DFT results

r2SCAN predicts that the (112̄0) surface of ordered PbS₀.₅Se₀.₅ (space group R3̄m) (d_slab = 4.3 Å) has a surface energy per unit area of 0.22 J/m^2.
r2SCAN predicts that the (110) surface of ThSi2-type BaGe2 (space group I41/amd) (8.4 Å film) (remark: doubtful: it includes the strain energy of another functional's geometry) has a surface energy per unit area of 0.55 J/m^2.
PBEsol predicts that the (110) surface of GaVS₄ (space group Cmcm) (d_slab = 16.9 Å) has a surface energy per unit area of 0.83 J/m^2.
RPBE gives the (100) surface of PdNiGe₂ (space group Pmn2₁) (d_slab = 3.6 Å) (remark: doubtful: it includes the strain energy of another functional's geometry) a surface energy per unit area of 0.81 J/m^2.
MACE-MPA-0 (machine-learned potential) predicts that the (112̄0) surface of ordered InP₀.₅As₀.₅ (space group R3m) (d_slab = 8.5 Å) has a surface energy per unit area of 0.49 J/m^2.
MEAM (force field) predicts that the (001) surface of iron (space group Fm3̄m) (d_slab = 8.5 Å) has a surface energy per unit area of 2.34 J/m^2. When Fe (phase not stated) is measured, the mean surface energy is 2.08 J/m² (at the melting point).
PET-OMat-S (machine-learned potential) predicts that the (100) surface of InBAlAs3 (space group Imm2) (3.8 Å film) has a surface energy per unit area of 0.44 J/m^2.
LDA gives the (0001) surface of hexagonal sodium bismuthide (space group P6₃/mmc) (d_slab = 4.8 Å) a surface energy per unit area of 0.37 J/m^2.
PET-OMat-S (machine-learned potential) gives the (112̄0) surface of Co₂NiSi₆ (space group P3̄m1) (d_slab = 5.7 Å) a surface energy per unit area of 1.57 J/m^2.
MACE-MPA-0 (machine-learned potential) predicts that the (100) surface of KNiFeAs₂ (space group I4̄m2) (d_slab = 7.6 Å) has a surface energy per unit area of 0.69 J/m^2.
PBEsol gives the (100) surface of magnesium metasilicate (space group C2/m) (d_slab = 20.7 Å) a surface energy per unit area of 1.13 J/m^2.
LDA predicts that the (100) surface of orthorhombic ruthenium diboride (d_slab = 4.3 Å) (remark: doubtful: it includes the strain energy of another functional's geometry) has a surface energy per unit area of 3.20 J/m^2.
PW91 gives the (001) surface of lithium aluminate (space group P4₁2₁2) (d_slab = 9.4 Å) (remark: doubtful: it includes the strain energy of another functional's geometry) a surface energy per unit area of 1.74 J/m^2.
PET-OMAD-S (machine-learned potential) predicts that the (001) surface of nickel monoboride (space group Cmcm) (d_slab = 8.9 Å) has a surface energy per unit area of 2.65 J/m^2.
Buckingham (force field) predicts that the (110) surface of rutile titanium dioxide (space group P4₂/mnm) (d_slab = 13.0 Å) has a surface energy per unit area of 1.77 J/m^2. Experiment gives TiO2 (rutile, P42/mnm) a mean surface energy of 2.2 J/m² (anhydrous surface).
PET-OMat-S (machine-learned potential) gives the (001) surface of zirconium monogermanide (space group Fm3̄m) (d_slab = 16.2 Å) a surface energy per unit area of 0.89 J/m^2.